Simulation summary

* clean (100) surface of TiN, reaction [C3H3N2]* + Ru(EtCp)2 → EtCp* + [C3H3N2]Ru(EtCp)* (Ru(EtCp)2 = bis(ethylcyclopentadienyl)ruthenium) at a full inhibitor layer of imidazole (bound by imidazole → C3H3N2* + ½ H2; 3.9 per nm²), less one molecule per cell,, 1.78 nm² supercell: rev-vdW-DF2//r2SCAN+rVV10 (remark: not checked against measurements) ΔE, separated reactants → adsorbed products 0.10 eV
* W(110), with half a layer of O in threefold hollows (2×1), reaction MoO2Cl2 → MoO2Cl* + Cl* at a full inhibitor layer of aniline (bound by aniline → C6H6N* + ½ H2; 3.5 per nm²), less one molecule per cell,, 1.70 nm² cell, gas at 10 Pa: transition-state theory on r2SCAN+rVV10 (remark: not checked against measurements; an unconfirmed saddle; the product can fall back, so it assumes a further step that takes 1 s; with estimated vibrations) log10(r_net / s⁻¹) per site at 250 °C, competing reactions neglected -3.7, log10(r_net / s⁻¹) per site at 400 °C, competing reactions neglected -2.8, log10(r_net / s⁻¹) per site at 550 °C, competing reactions neglected -2.2
* amorphous HfO2 surface with an OH density of 6.7 nm⁻², reaction O-[C2H6ClSi]* + HfCl4 → O-HfCl3* + [C2H6ClSi]Cl at a full inhibitor layer of dichlorodimethylsilane (bound by SiMe2Cl2 + H* → SiC2H6Cl* + HCl; 3.3 per nm²), 1.19 nm² supercell: optB88-vdW//r2SCAN+rVV10 (remark: not checked against measurements; one patch of a glass that a learned potential made) ΔE, separated reactants → adsorbed products -0.21 eV, reaction energy from the separated reactants to the separated products 0.52 eV
* Si-CH3-terminated amorphous SiO2 (4.1 groups per nm²), reaction RuCp2 → Ru(C5H5)* + C5H5* (opening one of the surface's Si-O bonds; RuCp2 = bis(cyclopentadienyl)ruthenium), 1.45 nm² supercell: ωB97M-V//r2SCAN+rVV10 (remark: not checked against measurements; may include the release of crowding strain; one patch of a glass that a learned potential made; the slab may have a lower form) ΔE, separated reactants → adsorbed products 3.75 eV
* (110) face of molybdenum with a half monolayer of atomic oxygen adsorbed in threefold hollow positions (2×1 periodicity), reaction Ru(tmm)(CO)3 → RuC6H6O2* + CO* (Ru(tmm)(CO)3 = tricarbonyl(trimethylenemethane)ruthenium), 1.12 nm² supercell: optB88-vdW//r2SCAN+rVV10 (remark: r2SCAN+rVV10 missed its lab check on barriers) ETS relative to the separated reactants -0.41 eV
* a-Si3N4 slab terminated by NH2 (4.3 nm⁻²) and NH (4.3 nm⁻²), reaction N-H* + MoCl5 → N-MoCl4* + HCl at a full inhibitor layer of phenol (bound by phenol → C6H5O* + H*; 1.7 per nm²), 1.16 nm² supercell: r2SCAN+rVV10 (remark: not checked against measurements; its edge-sharing tetrahedra may be unusually reactive; one patch of a glass that a learned potential made; the slab has a lower form) ETS relative to the separated reactants -0.56 eV, activation barrier from the adsorbed state 1.02 eV, transition-state destabilization by the inhibitor (positive if raised), inhibited minus uninhibited surface at their respective best sites 0.44 eV, ΔE, separated reactants → adsorbed products -1.02 eV, reaction energy from the separated reactants to the separated products -0.55 eV
* clean (111) facet of Cu, reaction Ru(EtCp)(NC4H4) → C11H12NRu* + H* (by C-H scission; Ru(EtCp)(NC4H4) = (ethylcyclopentadienyl)(pyrrolyl)ruthenium) at a full inhibitor layer of aniline (bound by aniline → C6H6N* + ½ H2; 5.4 per nm²), less one molecule per cell,, 1.48 nm² supercell, gas pressure 10 Pa: transition-state theory on r2SCAN+rVV10 (remark: not checked against measurements; the top may be a constrained point on the way into the layer; with estimated vibrations) Arrhenius parameter Ea for the rate constant from the adsorbed state at 250 °C 2.06 eV, log10 of the attempt frequency for reaction from the adsorbed state in s⁻¹ at 250 °C 13.6, log10(k/s⁻¹) from the adsorbed state at 250 °C -6.2, common logarithm of the rate coefficient for the reverse process (per second) at 250 °C 7.2, log10 of the reaction probability per surface collision at 250 °C -19.5
* amorphous TiO2 carrying chemisorbed O-Ru(EtCp)* (from Ru(EtCp)(NC4H4) + O-H*, pyrrole eliminated), 4.1 OH per nm², reaction Ru(EtCp)* + H2 → RuH* + EtCpH, 1.46 nm² supercell: r2SCAN+rVV10 (remark: not checked against measurements; one patch of a glass that a learned potential made) reaction energy from the separated reactants to the separated products 1.85 eV
* clean (0001) facet of Ru, HfCl4 adsorbed on a full inhibitor layer of butyltrihydroxysilane (bound by Si(nBu)(OH)3 → SiC4H11O3* + ½ H2; 5.1 per nm²), less one molecule per cell,, 1.57 nm² supercell: optB88-vdW//r2SCAN+rVV10 (remark: not checked against measurements; it binds more strongly between the inhibitors; the reference layer relaxed to a lower form) E_ads of the molecule (negative = bound) -0.58 eV
* dimerized Si(100)-(2×1) slab bearing one NH2 per dimer along one side of the row and one H per dimer along the other, HfCl4 adsorbed on a full inhibitor layer of butanethiol (bound by BuSH + NH2* → C4H9S* + NH3; 3.4 per nm²), less one molecule per cell,, 1.18 nm² supercell: transition-state theory on rev-vdW-DF2//r2SCAN+rVV10 (remark: not checked against measurements; with estimated vibrations) Arrhenius activation energy of molecular desorption at 250 °C 1.25 eV, log10 of the molecular desorption rate constant in s⁻¹ at 150 °C 3.3, log10 of the molecular desorption rate constant in s⁻¹ at 250 °C 6.2, log10 of the molecular desorption rate constant in s⁻¹ at 350 °C 8.1